We ran r2SCAN on Cd1 O7 Sb1 Ti1 Yb1 (Imma, No. 74) and found that its ytterbium site moment is 0.90 Bohr magnetons.
We ran r²SCAN+rVV10 on C₂₀H₃₄N₂NiO₁₀ (P1̄, No. 2) and found that its nitrogen site moment is 0.05 Bohr magnetons and its nickel site moment is 1.63 Bohr magnetons.
When Ga1 Ni14 Ru1 (Amm2, No. 38) is calculated with r2SCAN, the ruthenium site moment is 0.92 Bohr magnetons.
We ran r2SCAN on Fe1 Te4 V2 (C2/m, No. 12) and found that its iron site moment is 3.31 Bohr magnetons and its vanadium site moment is 2.15 Bohr magnetons.
We ran r2SCAN on In1 Sr5 Zn2 (I4/mcm, No. 140) and found that its indium site moment is -0.10 Bohr magnetons.
We ran r²SCAN+rVV10 on Cs1 Pu1 S4 V1 (P2₁/m, No. 11) and found that its plutonium site moment is 4.76 Bohr magnetons and its vanadium site moment is 0.89 Bohr magnetons.
When As2 K2 Li1 V1 (Ibam, No. 72) is calculated with r²SCAN+rVV10, the vanadium site moment is 1.92 Bohr magnetons and the arsenic site moment is -0.11 Bohr magnetons.
We ran r²SCAN+U on Mn₃Cm₂Sb₃O₁₄ (C2/m, No. 12) and found that its Cm local moment mCm is 6.40 Bohr magnetons.
When Np3 Rb3 S8 U1 (R3̄m, No. 166) is calculated with r²SCAN+rVV10, the uranium site moment is 2.06 Bohr magnetons and the neptunium site moment is 3.61 Bohr magnetons.
When Ba1 Ga1 Ni1 Zn2 (P4/mmm, No. 123) is calculated with r2SCAN, the barium site moment is 0.08 Bohr magnetons and the nickel site moment is 0.12 Bohr magnetons.
We ran r²SCAN+rVV10 on C₁₄H₂₄Cu₂O₁₈ (P1̄, No. 2) and found that its copper site moment is 0.72 Bohr magnetons.
We ran r²SCAN+U+rVV10 on F12 Mn1 Ta2 (P1̄, No. 2) and found that its manganese site moment is 4.26 Bohr magnetons.
We ran r2SCAN on Ba2CdRuO6 (C2/m) and found that its ruthenium site moment is 1.08 Bohr magnetons.
We ran r²SCAN+rVV10 on C₂H₁₂FeN₁₀O₆ (P1̄, No. 2) and found that its iron site moment is 3.77 Bohr magnetons.
We ran r2SCAN on Au3 La1 Sc2 (P4/mmm, No. 123) and found that its lanthanum site moment is 0.07 Bohr magnetons.
When W3FeB3 (Cmcm) is calculated with r2SCAN, the iron site moment is 1.58 Bohr magnetons.
We ran r2SCAN on Fe1 Ga2 Sc8 (C2/m, No. 12) and found that its iron site moment is -1.00 Bohr magnetons and its gallium site moment is -0.07 Bohr magnetons.
When VNi14Zn (P4/mmm) is calculated with r2SCAN, the vanadium site moment is -0.63 Bohr magnetons.
We ran r2SCAN on Li3 Pa3 Se8 U1 (R3̄m, No. 166) and found that its protactinium site moment is 1.27 Bohr magnetons and its uranium site moment is 2.52 Bohr magnetons.
We ran r²SCAN+rVV10 on K1 Np1 S3 Zn1 (Cmcm, No. 63) and found that its neptunium site moment is 3.65 Bohr magnetons.
We ran r2SCAN on Fe2IrSi (P4mm) and found that its iridium site moment is 0.20 Bohr magnetons and its silicon site moment is -0.06 Bohr magnetons.
When CmIrO₄ (P2₁/c, No. 14) is calculated with r2SCAN, the Cm local moment mCm is 6.20 Bohr magnetons and the iridium site moment is -0.74 Bohr magnetons.
When Mn1 Rh3 Sc2 (Cmmm, No. 65) is calculated with r2SCAN, the scandium site moment is -0.09 Bohr magnetons and the manganese site moment is 4.04 Bohr magnetons.
When K3Na2IrO6 (C2/m) is calculated with r2SCAN, the iridium site moment is 0.80 Bohr magnetons.